hexafluoroacetylacetone (enol) adsorbed on amorphous InGaZnO4 with 6.9 OH per nm², not dissociated, surface concentration 0.86E14 cm-2 / ωB97M-V//r²SCAN+rVV10 (remark: not checked against measurements; one small patch, and a learned potential made the glass; the surface is metastable, as it has a lower form; at best metastable, as a reacted form is lower in r2SCAN+rVV10; a bond of the surface opens) / adsorption energy (negative if bound) -1.61 eV
zinc-blende SiGe, pair made of a B atom occupying a Si lattice site and a Si vacancy, an ordered alloy, charge 0, spin 1/2, about Cs symmetry, nucleus: Ge with 3 Si at 2.41 to 2.46 Å, 3.7 Å from the atom with the most spin, mean of 2 alike / DD-PBE0 on HSE06 geometries / net spin on the atom (in its Voronoi cell) 0.060 electrons
amorphous SiO2 with 4.1×10¹⁴ OH/cm², octylphosphonic acid adsorbed, simulation cell cross-section 2.90 nm² / transition-state theory on rev-vdW-DF2//r²SCAN+rVV10 (remark: not checked against measurements; one patch of a glass that a learned potential made; the slab has a lower form) / Arrhenius activation energy of molecular desorption (250 °C) 1.61 eV / log10 of the rate constant of molecular desorption in s⁻¹ (150 °C) 2.1 / log10 of the rate constant of molecular desorption in s⁻¹ (250 °C) 5.8 / log10 of the rate constant of molecular desorption in s⁻¹ (350 °C) 8.3 / log10 of the rate constant of molecular desorption in s⁻¹ (450 °C) 10.0
bond scission in SiI3N(CH3)2* yielding SiI2N(CH3)2* + I* on hexagonal MoSi2(10-11) terminated by Si atoms / RPBE//rev-vdW-DF2 (remark: the surface itself rearranges; the reactant is unbound in this method, so this means little) / activation barrier from the adsorbed reactant 0.54 eV
bare Cu(111) surface, reaction [C4H9S]* + AlCl3 → Cl* + [C4H9S]AlCl2* at a full inhibitor layer of butanethiol (bound by BuSH → C4H9S* + ½ H2; 6.1 per nm²), less one molecule per cell,, A = 1.48 nm², P = 10 Pa / transition-state theory on optB88-vdW//r²SCAN+rVV10 (remark: not checked against measurements; from a constrained structure, not a true saddle; the top may be a constrained point on the way into the layer; with estimated vibrations) / Arrhenius activation energy of the reaction from the adsorbed state (250 °C) 0.33 eV / log10 of the rate constant of the reaction from the adsorbed state in s⁻¹ (250 °C) 8.9 / log10 of the reverse rate constant in s⁻¹ (250 °C) 4.9 / log10 of the forward rate per site in s⁻¹, ignoring the reverse reaction (250 °C) 2.3
wurtzite-structure AlN containing 25 at.% magnesium and 12.5 at.% tantalum relative to total cations, (0001) film, biaxial strain ε = +3%, one quasi-random cation arrangement in an Al30Mg12Ta6N48 cell / DFT-r2SCAN (remark: the same calculation in r2SCAN+rVV10 missed its lab check) / optical permittivity perpendicular to c 4.79 / optical permittivity along c 5.17
gaseous La(NH2)2, name: diamidolanthanum / B2GP-PLYP-D3(BJ)//ωB97X-D3(BJ) (remark: not checked against measurements) / vertical ionization energy 4.99 eV / adiabatic ionization energy 4.89 eV / vertical electron affinity 0.61 eV / adiabatic electron affinity 0.64 eV / anion vertical detachment energy 0.65 eV
dissociative electron attachment to gas-phase ReO2Cl2 yielding O⁻ and ReOCl2 / PBE0-D3(BJ)//ωB97X-D3(BJ) (remark: not checked against measurements) / thermochemical threshold energy at 0 K 4.27 eV
nitrided SiO2 layer on (001)-oriented Si, Si atom (bonded to 1 H at 1.51 Å, 1 O at 1.64 Å and 2 Si at 2.34 Å; bonded to the added H; 1.3 Å into the Si from the interface) at a regular Si-Si bond with added 2 H (charge 0; 1.3 Å into the Si from the interface) in a stack / r²SCAN ΔSCF on HSE06 geometries (remark: atoms' shifts narrowly missed their lab check; one small model of the interface; the frozen core made Si's shifts 12% too large in test molecules) / core-level Si 2p binding-energy shift (relative to the mean line inside the Si without the defect) 1.24 eV
L12 LaSn3 in Pm-3m / r²SCAN + Boltzmann transport (remark: this method missed its lab check; the lattice has imaginary phonons at 295 K in one or more functionals) / electron mean free path at 295 K, as ρλ over the phonon-limited resistivity 3.55 nm / current-weighted electron mean free path at 295 K 3.96 nm
a-Si3N4 slab terminated by NH2 (4.3 nm⁻²) and NH (4.3 nm⁻²), reaction [C5H7O2]* + Mo(MeCp)(CO)2(NO) → [C5H7O2]Mo(MeCp)(CO)(NO)* + CO (Mo(MeCp)(CO)2(NO) = dicarbonyl(methylcyclopentadienyl)(nitrosyl)molybdenum) at a full inhibitor layer of acetylacetone (enol) (bound by Hacac + NH2* → C5H7O2* + NH3; 3.4 per nm²), less one molecule per cell,, simulation cell cross-section 1.16 nm² / rev-vdW-DF2//r²SCAN+rVV10 (remark: not checked against measurements; its edge-sharing tetrahedra may be unusually reactive; one patch of a glass that a learned potential made; the slab has a lower form) / reaction energy (from the separated reactants to the adsorbed products) 0.34 eV / reaction energy (from the separated reactants to the separated products) 0.57 eV
InP (F-43m) with Be on 3.7% of the In sites (7.3×10²⁰ cm⁻³), periodic array of neutral dopants, at the undoped r2SCAN+rVV10 lattice, no spin-orbit coupling / LAK on r²SCAN geometries (remark: not checked against measurements) / shift of the valence band edge on doping (aligned at the host's cores) 0.046 eV / spectral weight kept by the valence band edge 98 % / share of the valence band edge on Be 0.4 % / shift of the conduction band edge on doping (aligned at the host's cores) 0.048 eV / spectral weight kept by the conduction band edge 100 % / share of the conduction band edge on Be 0.8 %